According to PBE0-D3(BJ)//ωB97X-D3(BJ), the reactant complex of the gas-phase reaction MoCp2 + Si(OOH)(OSiH3)3 → MoH(OOSi(OSiH3)3)Cp2 (triplet; second reactant: a molecular model of a hydroperoxide; surface modeled: silica) (remark: not checked against measurements) has an enthalpy at 298 K with respect to the infinitely separated reactants of -47.8 kJ/mol. According to DFT-r2SCAN, platinum dialuminide (#225) (fluorite, under uniaxial compressive stress in the [110] direction) (remark: past the first instability in r2SCAN) has an E_strain at 6% compressive strain of 16.9 meV/atom, an E_strain at 7% compressive strain of 21.5 meV/atom, an E_strain at 7.5% compressive strain of 23.8 meV/atom and an E_strain at 8% compressive strain of 26.0 meV/atom. According to r²SCAN ΔSCF on r²SCAN+rVV10 geometries, an F atom (bonded to C; one of 2 alike) of intact adsorbed hexafluorobutadiene on hydroxylated monoclinic ZrO₂ (-111) facet with 4.5 μ-OH groups per nm² (adsorbate coverage of 0.75 per nm²) (remark: its lab check passed, but had no case like this) has a binding energy Eb of the fluorine 1s level with respect to the vacuum level of the surface without adsorbates (calibrated to one measured line) of 693.08 eV. According to one-shot HSE06 on r²SCAN+rVV10 orbitals and geometries, a slab model of the orthorhombic Pca21 Hf₀.₅Zr₀.₅O₂ (011) surface (free-standing, 8 cation layers) (c as the polar axis, Hf layers alternating with Zr layers, 37 Å² surface cell with 4 H₂O added to each side and 1 H⁺ removed from the positive side and placed on the negative side) (remark: not checked against measurements; some molecules are loosely bound and turn easily; sensitive to the arrangement of H; the k-mesh can miss a band edge) has a bulk-based EA of the positively polarized surface of 1.51 eV and an electron affinity from the bulk CBM at the negative polar surface of 1.32 eV. According to LAK on r²SCAN geometries, a Ga atom (bonded to 6 O at 1.88 to 2.25 Å) in amorphous In-Ga-Zn oxide (In:Ga:Zn = 3:2:1) (defect-free, quenched sample 5) (remark: such values missed their lab check; a learned potential made the glass) has a ⁷¹Ga C_Q of -14.8 MHz. According to HSE06 on r²SCAN+rVV10 geometries, Sc-doped monoclinic Hf₀.₅Zr₀.₅O₂ (P21/c) with Sc on 12.5% of cation sites and charge-compensating vacancies on 3.12% of O sites (lattice-matched to the polar phase's (111) plane under +2% biaxial strain, own minimum-energy orientation, cation disorder from a single Hf₁₄Zr₁₄Sc₄O₆₂ SQS) (remark: not checked against measurements; the polar phase is strongly distorted) has an energy of the highest filled state with respect to the polar Pca2_1 film's, with the anions as the alignment reference of -0.18 eV and a CBM relative to the polar Pca21 film's CBM, anion-aligned of -0.29 eV. At the HSE06-D3(BJ)//r²SCAN+rVV10 level, the reaction O-WCl4* + H2O → O-WCl3(OH)* + HCl (co-reactant's ligand exchange; following O-H* + WCl5 → O-WCl4* + HCl; the grafted W is bonded to one O of the surface) on hydroxyl-terminated α-Al₂O₃(0001), 15.3 bridging OH per nm² (A = 1.37 nm² per surface cell) (remark: not checked against measurements) shows a reactant adsorption energy (negative if bound) of -0.59 eV, a net reaction energy including product desorption, from separated reactants to separated products of 0.31 eV, a reaction energy ΔE, separated reactants → separated products, at the most favorable site found of 0.23 eV, a ΔE_rxn from the separated reactants to the adsorbed products, prior to desorption of -0.25 eV and a desorption energy of the gaseous product of 0.56 eV. According to ωB97M-V/SMD//B3LYP-D4, the second transition state in the aqueous cleavage of the Si-C bond of Si(OH)3-CH2Si(OH)3 (a cluster model of SiC or SiCO) by F⁻ (3 further explicit waters, etchant at 1 mol/L, associative path; at this point: Si-C breaks and H transfer) has a Wiberg bond order (WBO) of the silicon–carbon bond to the leaving group of 0.14, a q_IAO(central Si) of 1.95 e and a partial charge on the leaving carbon from intrinsic atomic orbital analysis of -1.29 e. At the ωB97X-D3(BJ) level, gaseous IrH(acac)(PH2)(CO) (acac: acetylacetonate) shows a net dipole moment of 4.27 D. According to HSE06 on r²SCAN geometries, an O atom (bonded to 4 In; 3.97 Å from the defect) at interstitial H (charge +1; as a hydroxyl; nearest metals In at 2.6 Å, In at 2.6 Å, In at 2.6 Å, In at 2.8 Å and In at 3.4 Å) in indium zinc oxide (amorphous, 5 In per 1 Zn) (remark: such values missed their lab check; a learned potential made the glass) has a ¹⁷O quadrupolar coupling constant C_Q of 1.68 MHz. At the r²SCAN+rVV10 level, a Ru atom (in C7H9Ru; bonded to 5 C, and to O and 3 Ir of the surface) of the adsorbed product of the step Ru(EtCp)2 → Ru(EtCp)* + EtCp* on 0.25 ML O(fcc)/Ir(111)-(2×2) (adsorbate coverage of 0.98 per nm²) (remark: the product may have lower forms) shows a shortest Ru–C bond length of 2.18 Å, a maximum bond distance r_max(Ru–C) of 2.21 Å, a length of the Ru-O bond to the substrate of 2.01 Å, a shortest Ru(adsorbate)–Ir(surface) bond length of 2.58 Å, a longest Ru–Ir bond length to the surface of 2.63 Å and a height above the topmost non-hydrogen atom of the adsorbate-free surface of 0.8 Å. At the r²SCAN ΔSCF on r²SCAN+rVV10 geometries level, a surface Si atom (bonded to O and 2 C, and to O of the adsorbate; 1.2 Å below the adsorbate-free surface's top heavy atom) beside reacted trifluoroacetylacetone (enol) (turned into C6H8F3O2 (with CH3 from the slab, on Si)) on α-cristobalite SiO2(101) with 2.4 OSiMe3 and 2.4 OH per nm² (coverage 0.61 per nm²) (remark: its lab check passed, but had no case like this; one of several forms of this termination; other products may be lower) shows a binding energy Eb of the silicon 2p3/2 level with respect to the vacuum level of the surface without adsorbates (calibrated to one measured line) of 106.47 eV, a Si 2p3/2 CLS relative to the substrate component of -1.37 eV, a Si 2p3/2 BE shift from the substrate line (initial-state part only) of -1.12 eV and a final-state component of the Si 2p3/2 CLS (referenced to the substrate line) of -0.25 eV.